Computed values

orthorhombic C3GeSi2 in Imm2 was studied in rSCAN (remark: doubtful: it includes the strain energy of another functional's geometry), where its formation energy per atom equals 0.5 eV/atom.
Within SevenNet-l3i5 (machine-learned potential), trigonal ordered Al0.5Ga0.5N in P3m1 is found to have a formation energy per atom of -1.0 eV/atom.
Within GGA-PBE, tetragonal Mg2O6TiZr in I4/m is found to have a formation energy per atom of -2.7 eV/atom.
monoclinic AsGaInSb in Pm was studied in PET-OMat-S (machine-learned potential), where its formation energy per atom equals -0.2 eV/atom.
Within GGA-PBE, rhombohedral Ga2InO6Sc in R3 (remark: doubtful: it includes the strain energy of another functional's geometry) is found to have a formation energy per atom of -2.1 eV/atom.
hexagonal ordered Si0.5Ge0.5 in P6_3/mmc was studied in PW91 (remark: doubtful: it includes the strain energy of another functional's geometry), where its formation energy per atom equals 0.4 eV/atom.
Within MACE-MPA-0 (machine-learned potential), hexagonal CHfMoN in P-6 is found to have a formation energy per atom of -0.6 eV/atom.
tetragonal Mg3O5Sn2 in I4/mmm was studied in TPSS (remark: doubtful: it includes the strain energy of another functional's geometry), where its formation energy per atom equals -1.9 eV/atom.